DFT results

We ran r2SCAN on Sr2Ir3InSn4 [P-4m2] and found that its permittivity at 633 nm (ε1) is -1.9 and its permittivity at 633 nm (ε2) is 15.
We ran r2SCAN on Ti2CoB2 [P4/mbm] and found that its permittivity at 633 nm (ε1) is 11 and its permittivity at 633 nm (ε2) is 21.
We ran r2SCAN+rVV10 on In2Se6Ta3 [P-6m2] and found that its permittivity at 633 nm (ε1) is 9.6 and its permittivity at 633 nm (ε2) is 8.7.
We ran r2SCAN on copper disulfide [R-3m] and found that its permittivity at 633 nm (ε1) is -3.3 and its permittivity at 633 nm (ε2) is 3.0.
When Eu3In2P4 [Pnnm] is calculated with r2SCAN+rVV10, the permittivity at 633 nm (ε1) is 10 and the permittivity at 633 nm (ε2) is 4.0.
When Sr2Au15In2 [R-3m] is calculated with r2SCAN, the permittivity at 633 nm (ε1) is -10 and the permittivity at 633 nm (ε2) is 11.
When B33 HfNi is calculated with r2SCAN, the permittivity at 633 nm (ε1) is -0.94 and the permittivity at 633 nm (ε2) is 19.
We ran r2SCAN on Ga2GeIn [R-3m] and found that its permittivity at 633 nm (ε1) is -30 and its permittivity at 633 nm (ε2) is 32.